{"formula": "Ga3InAs2Sb2", "sg": "Amm2, orthorhombic", "xc": "PET-OMAD-S (machine-learned potential)", "K0 [GPa]": 53}
{"formula": "Si2CGe", "sg": "Pmn21", "xc": "BEEF-vdW", "calculated band-gap energy [eV]": 0.00}
{"formula": "TaLu2YO7", "sg": "Cmcm, orthorhombic", "xc": "r²SCAN", "harmonic mean of the directional hole effective masses [m_e]": 1.626}
{"formula": "PtSnS4", "sg": "Imma, orthorhombic", "xc": "GGA-PBEsol", "lowest zone-center optical phonon frequency (negative if imaginary) [1/cm]": 70.36, "directionally averaged lattice thermal conductivity κL at 300 K [W m-1 K-1]": 14.41, "κl,avg (300 K, no isotope scattering) [W m-1 K-1]": 14.76}